According to DD-r²SCAN, a defect pair of a strontium dopant on a hafnium site and an interstitial hydrogen atom in m-HfO2 (net spin 1 μB at charge -2 and 0 μB at charge -3) (remark: one charge is never the lowest (negative U); the pair isn't bound at some charges; one vibration describes it poorly; such values missed their lab check) has a Huang–Rhys factor S for relaxation in charge state -2 from the geometry of charge state -3 of 61, a ħΩ (charge -2, -2/-3 configuration coordinate) of 25 meV, a Huang–Rhys factor S for relaxation in charge state -3 from the geometry of charge state -2 of 66, a ħΩ (charge -3, -2/-3 configuration coordinate) of 32 meV and a PL FWHM (0 K, electron capture, initial charge -2) of 0.59 eV.
At the HISS level, an interstitial sodium atom in quartz (SiO2) (P3221) (net spin 1 μB at charge 0 and 0 μB at charge -1, in a metastable form at charge -1) (remark: one charge is never the lowest (negative U); one vibration describes it poorly; such values missed their lab check) shows a Huang–Rhys factor S for relaxation in charge state 0 from the geometry of charge state -1 of 100, a ħΩ (charge 0, 0/-1 configuration coordinate) of 35 meV, a Huang–Rhys factor S for relaxation in charge state -1 from the geometry of charge state 0 of 38, a ħΩ (charge -1, 0/-1 configuration coordinate) of 50 meV and an emission bandwidth at 0 K for hole capture by a center of charge -1 of 0.63 eV.
According to DD-r²SCAN, a carbon dopant on a nitrogen site in beta-Si3N4 (on the N site with 3 Si neighbours at a mean 1.73 Å, net spin 0 μB at charge +1 and 1 μB at charge 0) (remark: one vibration describes it poorly; such values missed their lab check) has a Huang–Rhys factor S for relaxation in charge state +1 from the geometry of charge state 0 of 16, a ħΩ (charge +1, +1/0 configuration coordinate) of 67 meV, a Huang–Rhys factor S for relaxation in charge state 0 from the geometry of charge state +1 of 77, a ħΩ (charge 0, +1/0 configuration coordinate) of 47 meV and a PL FWHM (0 K, electron capture, initial charge +1) of 0.91 eV.